Simulation summary

r²SCAN + Boltzmann transport with a constant mean free path predicts that Li2PdSb (F-43m) (r2SCAN structure) (remark: this method missed its lab check) has a n_H(295 K) from the magnitude of the mean Hall coefficient of 2.45 ×10²² cm⁻³ and a Hall-effect mobility at 295 K per nm of carrier mean free path of 2.17 cm2/V·s.
r²SCAN + Boltzmann transport with a constant mean free path predicts that orthorhombic Al₂NiSc (Cmcm) (r2SCAN structure, axes a < c < b) (remark: this method missed its lab check; so anisotropic that a polycrystal's value can lie far from the mean) has a n_H(295 K) from the magnitude of the mean Hall coefficient of 2.75 ×10²² cm⁻³ and a Hall-effect mobility at 295 K per nm of carrier mean free path of 1.43 cm2/V·s.
r²SCAN with spin–orbit coupling + Boltzmann transport with a constant mean free path predicts that tetragonal C₂La (r2SCAN structure) (remark: the same calculation in r2SCAN missed its lab check) has a n_H(295 K) from the magnitude of the mean Hall coefficient of 2.29 ×10²² cm⁻³ and a Hall-effect mobility at 295 K per nm of carrier mean free path of 2.15 cm2/V·s.
PBEsol + Boltzmann transport with a constant mean free path predicts that orthorhombic Au₃K₂ (Immm) (r2SCAN structure, axes a < b < c) (remark: the same calculation in r2SCAN missed its lab check; so anisotropic that a polycrystal's value can lie far from the mean) has a n_H(295 K) from the magnitude of the mean Hall coefficient of 1.79 ×10²² cm⁻³ and a Hall-effect mobility at 295 K per nm of carrier mean free path of 1.32 cm2/V·s.
r²SCAN with spin–orbit coupling + Boltzmann transport with a constant mean free path predicts that tetragonal Ca₄In₂N (I4₁/amd) (r2SCAN structure) (remark: the same calculation in r2SCAN missed its lab check; so anisotropic that a polycrystal's value can lie far from the mean) has a n_H(295 K) from the magnitude of the mean Hall coefficient of 0.520 ×10²² cm⁻³ and a Hall-effect mobility at 295 K per nm of carrier mean free path of 3.16 cm2/V·s.
r²SCAN with spin–orbit coupling + Boltzmann transport with a constant mean free path gives PbTaS2 (P63/mmc) (r2SCAN structure) (remark: the same calculation in r2SCAN missed its lab check; may not be converged; so anisotropic that a polycrystal's value can lie far from the mean) a n_H(295 K) from the magnitude of the mean Hall coefficient of 1.11 ×10²² cm⁻³ and a Hall-effect mobility at 295 K per nm of carrier mean free path of 2.66 cm2/V·s.
r²SCAN with spin–orbit coupling + Boltzmann transport with a constant mean free path gives tetragonal Ag₂Si₂Sr (I4/mmm) (r2SCAN structure) (remark: the same calculation in r2SCAN missed its lab check) a n_H(295 K) from the magnitude of the mean Hall coefficient of 14.2 ×10²² cm⁻³ and a Hall-effect mobility at 295 K per nm of carrier mean free path of 0.285 cm2/V·s.
r²SCAN + Boltzmann transport with a constant mean free path gives rhombohedral Rh₃Se₈ (R3̄) (r2SCAN structure) (remark: this method missed its lab check; so anisotropic that a polycrystal's value can lie far from the mean) a n_H(295 K) from the magnitude of the mean Hall coefficient of 0.391 ×10²² cm⁻³ and a Hall-effect mobility at 295 K per nm of carrier mean free path of 4.35 cm2/V·s.
r²SCAN + Boltzmann transport with a constant mean free path predicts that orthorhombic HfPV (Pnma) (r2SCAN structure, axes b < a < c) (remark: this method missed its lab check; the bands' parts of the mean Hall coefficient nearly cancel, so unequal scattering could change even its sign) has a n_H(295 K) from the magnitude of the mean Hall coefficient of 7.12 ×10²² cm⁻³ and a Hall-effect mobility at 295 K per nm of carrier mean free path of 0.399 cm2/V·s.
PBEsol + Boltzmann transport with a constant mean free path predicts that cubic InPd (Pm3̄m) (r2SCAN structure) (remark: the same calculation in r2SCAN missed its lab check) has a n_H(295 K) from the magnitude of the mean Hall coefficient of 13.4 ×10²² cm⁻³ and a Hall-effect mobility at 295 K per nm of carrier mean free path of 0.522 cm2/V·s.
PBEsol + Boltzmann transport with a constant mean free path gives Au2InGa2 (P63/mmc) (r2SCAN structure) (remark: the same calculation in r2SCAN missed its lab check) a n_H(295 K) from the magnitude of the mean Hall coefficient of 17.0 ×10²² cm⁻³ and a Hall-effect mobility at 295 K per nm of carrier mean free path of 0.303 cm2/V·s.
r²SCAN + Boltzmann transport with a constant mean free path gives LuRhIn (Pnma) (r2SCAN structure, axes b < a < c) (remark: this method missed its lab check; so anisotropic that a polycrystal's value can lie far from the mean) a n_H(295 K) from the magnitude of the mean Hall coefficient of 2.05 ×10²² cm⁻³ and a Hall-effect mobility at 295 K per nm of carrier mean free path of 1.73 cm2/V·s.
r²SCAN + Boltzmann transport with a constant mean free path predicts that hexagonal Pt₂SnY (P6₃/mmc) (r2SCAN structure) (remark: this method missed its lab check; so anisotropic that a polycrystal's value can lie far from the mean) has a n_H(295 K) from the magnitude of the mean Hall coefficient of 2.01 ×10²² cm⁻³ and a Hall-effect mobility at 295 K per nm of carrier mean free path of 2.11 cm2/V·s.
PBEsol + Boltzmann transport with a constant mean free path predicts that hexagonal As₇Lu₂Ni₁₂ (P6̄) (r2SCAN structure) (remark: the same calculation in r2SCAN missed its lab check; so anisotropic that a polycrystal's value can lie far from the mean) has a n_H(295 K) from the magnitude of the mean Hall coefficient of 0.726 ×10²² cm⁻³ and a Hall-effect mobility at 295 K per nm of carrier mean free path of 3.10 cm2/V·s.
r²SCAN with spin–orbit coupling + Boltzmann transport with a constant mean free path gives B19 CdMg (r2SCAN structure, axes b < a < c) (remark: the same calculation in r2SCAN missed its lab check) a n_H(295 K) from the magnitude of the mean Hall coefficient of 3.31 ×10²² cm⁻³ and a Hall-effect mobility at 295 K per nm of carrier mean free path of 1.44 cm2/V·s.
HSE06 + Boltzmann transport with a constant mean free path gives triclinic Hf₃Ni₇ (P1̄) (r2SCAN structure, axes a < b < c) (remark: the same calculation in r2SCAN missed its lab check) a n_H(295 K) from the magnitude of the mean Hall coefficient of 5.53 ×10²² cm⁻³ and a Hall-effect mobility at 295 K per nm of carrier mean free path of 0.504 cm2/V·s.
HSE06 + Boltzmann transport with a constant mean free path gives orthorhombic B₇WY₃ (Cmcm) (r2SCAN structure, axes a < c < b) (remark: the same calculation in r2SCAN missed its lab check) a n_H(295 K) from the magnitude of the mean Hall coefficient of 0.163 ×10²² cm⁻³ and a Hall-effect mobility at 295 K per nm of carrier mean free path of 4.91 cm2/V·s.
PBEsol + Boltzmann transport with a constant mean free path predicts that hexagonal GaSn₃Zr₅ (P6₃/mcm) (r2SCAN structure) (remark: the same calculation in r2SCAN missed its lab check; the mean Hall coefficient's sign depends on the scattering that is assumed; may not be converged; so anisotropic that a polycrystal's value can lie far from the mean) has a n_H(295 K) from the magnitude of the mean Hall coefficient of 5.81 ×10²² cm⁻³ and a Hall-effect mobility at 295 K per nm of carrier mean free path of 0.488 cm2/V·s.
r²SCAN with spin–orbit coupling + Boltzmann transport with a constant mean free path gives Ta4N5 (I4/m) (r2SCAN structure) (remark: the same calculation in r2SCAN missed its lab check; so anisotropic that a polycrystal's value can lie far from the mean) a n_H(295 K) from the magnitude of the mean Hall coefficient of 0.999 ×10²² cm⁻³.
r²SCAN + Boltzmann transport with a constant mean free path gives hexagonal YZn₅ (P6/mmm) (r2SCAN structure) (remark: this method missed its lab check) a n_H(295 K) from the magnitude of the mean Hall coefficient of 3.04 ×10²² cm⁻³ and a Hall-effect mobility at 295 K per nm of carrier mean free path of 1.47 cm2/V·s.
PBEsol + Boltzmann transport with a constant mean free path gives hexagonal CaCdPb (P6̄2m) (r2SCAN structure) (remark: the same calculation in r2SCAN missed its lab check) a n_H(295 K) from the magnitude of the mean Hall coefficient of 0.744 ×10²² cm⁻³ and a Hall-effect mobility at 295 K per nm of carrier mean free path of 1.98 cm2/V·s.
r²SCAN with spin–orbit coupling + Boltzmann transport with a constant mean free path predicts that tetragonal B₂GeIr₅Mg₂ (P4/mbm) (r2SCAN structure) (remark: the same calculation in r2SCAN missed its lab check; so anisotropic that a polycrystal's value can lie far from the mean) has a n_H(295 K) from the magnitude of the mean Hall coefficient of 3.23 ×10²² cm⁻³ and a Hall-effect mobility at 295 K per nm of carrier mean free path of 0.656 cm2/V·s.
PBEsol + Boltzmann transport with a constant mean free path predicts that tetragonal CaNi₂P₂ (I4/mmm) (r2SCAN structure) (remark: the same calculation in r2SCAN missed its lab check) has a n_H(295 K) from the magnitude of the mean Hall coefficient of 24.4 ×10²² cm⁻³ and a Hall-effect mobility at 295 K per nm of carrier mean free path of 0.209 cm2/V·s.
r²SCAN + Boltzmann transport with a constant mean free path predicts that hexagonal AlLu₃Ni₈ (P6₃/mmc) (r2SCAN structure) (remark: this method missed its lab check; the bands' parts of the mean Hall coefficient nearly cancel, so unequal scattering could change even its sign) has a n_H(295 K) from the magnitude of the mean Hall coefficient of 1.76 ×10²² cm⁻³ and a Hall-effect mobility at 295 K per nm of carrier mean free path of 1.90 cm2/V·s.